NiSn, (11-20) film, about 14 Å thick, with Sb for the outermost Sn by HSE → vacuum work function 4.78 eV
(10-10) La3Pt2NiIn3 surface (P-62m), 13.1 Å film by DFT-LDA → vacuum work function 3.09 eV
BaIrNiZn (R3m), Au-on-Zn substitution (AuZn), 1 in 8 by PET-OMAD-S (machine-learned potential) → substitutional energy 0.22 eV
TiHf2NbTe8 (P1), P-on-Te substitution (PTe) (site 8 of 8), 1 in 16 by rev-vdW-DF2 → DOS near EF (about ±0.4 eV) 0.449 states/eV per atom
Ag5Pd3 (C2/m) by PET-MAD-S 1.6 (machine-learned potential) → VRH shear modulus G 37.23 GPa, modulus of elasticity (Hill average) 100.6 GPa, largest normal-mode wavenumber at the simulation cell's Brillouin-zone center 189.2 cm⁻¹, mixing enthalpy (reference states: Ag and Pd, both in space group P63/mmc) -44.52 meV/atom, Poisson's ratio (Hill) 0.351, longitudinal acoustic velocity (polycrystalline average) 3.863 km s⁻¹
K2P3 (Fddd), neutral K vacancy (10-fold site), 40-atom cell by DFT-LDA (remark: doubtful: the moment doesn't fit the electron count, so bands are partly filled on this k-mesh) → total magnetic moment per cell 0.864 μ_B, largest single-site spin moment (m_max) 0.048 μ_B
La4Ni3Pt3Mn2Si8 (C2) by GGA-PBEsol → net magnetic moment μ 0.24 μ_B/atom
Sr2SnO2S2 (C2/m), (010) surface, 9.5 Å film by HSE → computed band-gap energy 2.64 eV
LaAuIn5 (P4/mmm), neutral In-on-La antisite, 28-atom cell, from the pure elements by r2SCAN+SOC (remark: doubtful: it includes the strain energy of another functional's geometry) → energy of formation 2.86 eV
In3GaSe3S, Zn-on-Ga substitution (ZnGa) in a sheet, 1 in 4 by r2SCAN+rVV10 → total magnetic moment per cell 1 μ_B, largest single-site spin moment (m_max) 0.134 μ_B
P4N6O (Pnnm), As-on-N substitution (AsN) (3-fold site), 1 in 24 by mTASK → computed maximum gap around the Fermi energy 5.147 eV, computed energy gap between occupied and unoccupied states 5.147 eV
CdPSe2S (C2/m), sheet, 2 layers by DFT-LDA → E_vac − E_VBM 5.77 eV